First-principles data

An O atom (bonded to 2 In and 2 Zn; 3.42 Å from the defect) at interstitial H (charge -1; as H on metal; nearest metals In at 1.8 Å, In at 2.3 Å, Ga at 2.4 Å, Ga at 2.7 Å and Ga at 3.1 Å) in amorphous indium gallium zinc oxide with an atomic ratio of In:Ga:Zn = 1:3:2 was studied in r2SCAN (remark: not checked against measurements; a learned potential made the glass; usually not the lowest form at this charge; includes a lasting rearrangement of the glass; without the cell's charged background, about 0.2 eV higher per unit of positive charge; with the core hole its sign may differ), where its O 1s BE shift (initial state only) vs. mean O BE of the defect-free film equals 0.03 eV and its change in the atom's initial-state O 1s binding energy on introducing the defect equals -0.13 eV. Within r2SCAN, an O atom (bonded to 2 In and 1 Ga; 3.45 Å from the defect) at interstitial H (charge -1; as a hydroxyl; nearest metals Ga at 2.4 Å, In at 2.4 Å, In at 2.5 Å, In at 2.7 Å and In at 3.5 Å) in amorphous indium gallium oxide with an atomic In:Ga ratio of 3:1 (remark: not checked against measurements; a learned potential made the glass; metals trap two of the electrons, and in HSE06 such forms are almost never as stable as charge +1; includes a lasting rearrangement of the glass; without the cell's charged background, about 0.2 eV higher per unit of positive charge; with the core hole its sign may differ) is found to have an O 1s BE shift (initial state only) vs. mean O BE of the defect-free film of -0.10 eV and a change in the atom's initial-state O 1s binding energy on introducing the defect of 0.19 eV. An O atom (bonded to 2 In and 2 Zn; 2.65 Å from the defect) at an O vacancy with one H 2.7 Å away (charge -1; as H on metal; the missing O was bonded to 1 In and 3 Zn; the metals nearest to the vacant site are Zn at 1.6 Å, Zn at 1.8 Å, In at 2.0 Å, Zn at 2.2 Å and Zn at 3.1 Å) in amorphous In-Ga-Zn oxide (In:Ga:Zn = 5:1:6) was studied in r2SCAN (remark: not checked against measurements; a learned potential made the glass; it may ionize in a larger cell; metals trap two of the electrons, and in HSE06 such forms are almost never as stable as charge +1; without the cell's charged background, about 0.2 eV higher per unit of positive charge; with the core hole its sign may differ), where its O 1s BE shift (initial state only) vs. mean O BE of the defect-free film equals -0.32 eV and its change in the atom's initial-state O 1s binding energy on introducing the defect equals -0.16 eV. An O atom (bonded to 1 In, 1 Ga and 1 Zn; 2.97 Å from the defect) at an O vacancy holding two H (charge 0; as two H on metals; the missing O was bonded to 1 In, 1 Ga and 2 Zn; nearest metals In at 2.1 Å, Zn at 2.1 Å, Zn at 2.1 Å, Ga at 2.5 Å and Zn at 3.4 Å) in amorphous In-Ga-Zn oxide (In:Ga:Zn = 1:1:2) was studied in r2SCAN (remark: not checked against measurements; a learned potential made the glass; with the core hole its sign may differ), where its O 1s BE shift (initial state only) vs. mean O BE of the defect-free film equals 0.32 eV and its change in the atom's initial-state O 1s binding energy on introducing the defect equals 0.17 eV. An O atom (bonded to 3 In; 2.57 Å from the defect) at an O vacancy holding one H (charge -1; as H on metal; the missing O was bonded to 3 In; nearest metals In at 1.7 Å, In at 2.0 Å, In at 2.3 Å, In at 2.9 Å and Zn at 3.4 Å) in amorphous indium zinc oxide with an atomic In:Zn ratio of 5:1 was studied in r2SCAN (remark: not checked against measurements; a learned potential made the glass; the structure isn't a minimum in HSE06; it may ionize in a larger cell; metals trap two of the electrons, and in HSE06 such forms are almost never as stable as charge +1; without the cell's charged background, about 0.2 eV higher per unit of positive charge; with the core hole its sign may differ), where its O 1s BE shift (initial state only) vs. mean O BE of the defect-free film equals -0.45 eV and its change in the atom's initial-state O 1s binding energy on introducing the defect equals -0.02 eV. Within r2SCAN, an O atom (bonded to 2 Ga and 2 Zn; 3.79 Å from the defect) at an O vacancy holding one H (charge +1; as H on metal; the missing O was bonded to 4 Zn; nearest metals Zn at 1.7 Å, Zn at 2.0 Å, Zn at 2.2 Å, Zn at 2.7 Å and Zn at 3.2 Å) in amorphous gallium zinc oxide with an atomic Ga:Zn ratio of 1:2 (remark: not checked against measurements; a learned potential made the glass; without the cell's charged background, about 0.2 eV higher per unit of positive charge; with the core hole its sign may differ) is found to have an O 1s BE shift (initial state only) vs. mean O BE of the defect-free film of 0.10 eV and a change in the atom's initial-state O 1s binding energy on introducing the defect of 0.01 eV. Within r2SCAN, an O atom (bonded to 4 Zn; 2.65 Å from the defect) at an O vacancy holding one H (charge -1; as H on metal; the missing O was bonded to 2 In and 2 Zn; nearest metals Zn at 1.5 Å, In at 1.7 Å, Zn at 2.1 Å, In at 2.5 Å and In at 3.5 Å) in amorphous In-Ga-Zn oxide (In:Ga:Zn = 2:1:3) (remark: not checked against measurements; a learned potential made the glass; it may ionize in a larger cell; metals trap two of the electrons, and in HSE06 such forms are almost never as stable as charge +1; without the cell's charged background, about 0.2 eV higher per unit of positive charge; with the core hole its sign may differ) is found to have an O 1s BE shift (initial state only) vs. mean O BE of the defect-free film of -0.25 eV and a change in the atom's initial-state O 1s binding energy on introducing the defect of -0.21 eV. An O atom (bonded to 1 In, 2 Ga and 1 Zn; 2.95 Å from the defect) at an O vacancy with one H 2.3 Å away (charge -1; as H on metal; the missing O was bonded to 2 In and 1 Zn; the metals nearest to the vacant site are In at 1.6 Å, In at 1.8 Å, Zn at 2.3 Å, Zn at 2.8 Å and Zn at 3.3 Å) in amorphous indium gallium zinc oxide with an atomic ratio of In:Ga:Zn = 2:1:2 was studied in r2SCAN (remark: not checked against measurements; a learned potential made the glass; metals trap two of the electrons, and in HSE06 such forms are almost never as stable as charge +1; without the cell's charged background, about 0.2 eV higher per unit of positive charge; with the core hole its sign may differ), where its O 1s BE shift (initial state only) vs. mean O BE of the defect-free film equals 0.53 eV and its change in the atom's initial-state O 1s binding energy on introducing the defect equals -0.02 eV. Within r2SCAN, an O atom (bonded to 2 In and 2 Zn; 2.86 Å from the defect) at an O vacancy holding two H (charge 0; as two H on metals; the missing O was bonded to 1 In and 3 Zn; nearest metals Zn at 1.8 Å, In at 1.9 Å, Zn at 2.0 Å, Zn at 3.2 Å and Zn at 3.2 Å) in InGaZnO4 in a low-density amorphous state at 4.75 g/cm³ (remark: not checked against measurements; a learned potential made the glass; includes a lasting rearrangement of the glass; with the core hole its sign may differ) is found to have an O 1s BE shift (initial state only) vs. mean O BE of the defect-free film of 0.26 eV and a change in the atom's initial-state O 1s binding energy on introducing the defect of 0.16 eV. Within r2SCAN, an O atom (bonded to 1 Ga and 3 Zn; 3.96 Å from the defect) at an O vacancy holding one H (charge -1; as H on metal; the missing O was bonded to 2 Ga and 1 Zn; nearest metals Ga at 1.8 Å, Ga at 1.8 Å, Zn at 2.4 Å, Zn at 3.0 Å and Zn at 3.3 Å) in amorphous gallium zinc oxide with an atomic Ga:Zn ratio of 1:1 (remark: not checked against measurements; a learned potential made the glass; metals trap two of the electrons; without the cell's charged background, about 0.2 eV higher per unit of positive charge; with the core hole its sign may differ) is found to have an O 1s BE shift (initial state only) vs. mean O BE of the defect-free film of 0.28 eV and a change in the atom's initial-state O 1s binding energy on introducing the defect of -0.11 eV. An O atom (bonded to 3 In; 2.85 Å from the defect) at an O vacancy (charge +2; the missing O was bonded to 3 In and 1 Ga; nearest metals Ga at 2.0 Å, In at 2.3 Å, In at 2.4 Å, In at 2.9 Å and In at 3.5 Å) in amorphous indium gallium zinc oxide with an atomic ratio of In:Ga:Zn = 10:1:1 was studied in r2SCAN (remark: not checked against measurements; a learned potential made the glass; includes a lasting rearrangement of the glass; without the cell's charged background, about 0.2 eV higher per unit of positive charge; with the core hole its sign may differ), where its O 1s BE shift (initial state only) vs. mean O BE of the defect-free film equals 0.10 eV and its change in the atom's initial-state O 1s binding energy on introducing the defect equals 0.39 eV. Within r2SCAN, an O atom (bonded to 3 Ga; 3.29 Å from the defect) at an O vacancy holding one H (charge +1; as H on metal; the missing O was bonded to 3 Ga; nearest metals Ga at 1.6 Å, Ga at 1.9 Å, Ga at 2.3 Å, Ga at 3.2 Å and Ga at 3.6 Å) in amorphous gallium zinc oxide with an atomic Ga:Zn ratio of 5:1 (remark: not checked against measurements; a learned potential made the glass; includes a lasting rearrangement of the glass; without the cell's charged background, about 0.2 eV higher per unit of positive charge; with the core hole its sign may differ) is found to have an O 1s BE shift (initial state only) vs. mean O BE of the defect-free film of -0.28 eV and a change in the atom's initial-state O 1s binding energy on introducing the defect of -0.23 eV. Within r2SCAN, an O atom (bonded to 2 In and 1 Ga; 3.46 Å from the defect) at interstitial H (charge +1; as a hydroxyl; nearest metals Ga at 2.3 Å, Ga at 2.7 Å, In at 2.7 Å, Ga at 2.8 Å and Ga at 2.9 Å) in amorphous indium gallium oxide with an atomic In:Ga ratio of 1:2 (remark: not checked against measurements; a learned potential made the glass; includes a lasting rearrangement of the glass; without the cell's charged background, about 0.2 eV higher per unit of positive charge; with the core hole its sign may differ) is found to have an O 1s BE shift (initial state only) vs. mean O BE of the defect-free film of 0.19 eV and a change in the atom's initial-state O 1s binding energy on introducing the defect of -0.09 eV. An O atom (bonded to 1 In and 2 Zn; 3.75 Å from the defect) at an O vacancy (charge +2; the missing O was bonded to 4 Zn; nearest metals Zn at 2.0 Å, Zn at 2.1 Å, Zn at 2.3 Å, Zn at 2.5 Å and Zn at 3.3 Å) in amorphous In-Zn oxide (In:Zn = 1:5) was studied in r2SCAN (remark: not checked against measurements; a learned potential made the glass; includes a lasting rearrangement of the glass; without the cell's charged background, about 0.2 eV higher per unit of positive charge; with the core hole its sign may differ), where its O 1s BE shift (initial state only) vs. mean O BE of the defect-free film equals -0.06 eV and its change in the atom's initial-state O 1s binding energy on introducing the defect equals 0.24 eV. Within r2SCAN, an O atom (bonded to 1 In and 2 Ga; 3.30 Å from the defect) at interstitial H (charge -1; as H on metal; nearest metals In at 1.7 Å, Ga at 2.3 Å, Ga at 2.7 Å, Ga at 2.9 Å and Ga at 3.0 Å) in amorphous In-Ga oxide (In:Ga = 1:5) (remark: not checked against measurements; a learned potential made the glass; usually not the lowest form at this charge; includes a lasting rearrangement of the glass; without the cell's charged background, about 0.2 eV higher per unit of positive charge; with the core hole its sign may differ) is found to have an O 1s BE shift (initial state only) vs. mean O BE of the defect-free film of 0.40 eV and a change in the atom's initial-state O 1s binding energy on introducing the defect of 0.03 eV. Within r2SCAN, an O atom (bonded to 3 In and 1 Ga; 3.56 Å from the defect) at interstitial H (charge +1; as a hydroxyl; nearest metals Ga at 2.5 Å, In at 2.6 Å, In at 2.7 Å, In at 2.8 Å and In at 2.8 Å) in amorphous indium gallium zinc oxide with an atomic ratio of In:Ga:Zn = 3:2:1 (remark: not checked against measurements; a learned potential made the glass; without the cell's charged background, about 0.2 eV higher per unit of positive charge; with the core hole its sign may differ) is found to have an O 1s BE shift (initial state only) vs. mean O BE of the defect-free film of 0.13 eV and a change in the atom's initial-state O 1s binding energy on introducing the defect of 0.21 eV.